Simulation summary

When monoclinic ordered In0.4Ga0.6P0.6As0.4 (space group Cm) is calculated with DFT (PBE), the direction-averaged hole mass m_h (harmonic mean) is 0.089 m_e, the G_Hill is 37.53 GPa, the VRH Young's modulus is 93.66 GPa, the Poisson's ratio from the Hill-averaged bulk and shear moduli is 0.248 and the empirically estimated Vickers hardness is 5.667 GPa.

We ran DFT (PBEsol) on monoclinic In2AlBN4 (space group Pm) (remark: doubtful) and found that its direction-averaged hole mass m_h (harmonic mean) is 0.986 m_e.

When monoclinic GeSiN2O (space group P2_1) (ε_biax = +2.25% in the (100) plane) is calculated with DFT (PBE) (remark: doubtful), the direction-averaged hole mass m_h (harmonic mean) is 6.575 m_e and the total energy per atom referenced to zero strain is 9.395 meV per atom.

We ran DFT (PBE) on orthorhombic PbSrHf2O6 (space group Pmm2) (strained +1.5% in shear between [010] and [100]) (remark: doubtful) and found that its direction-averaged hole mass m_h (harmonic mean) is 1.784 m_e.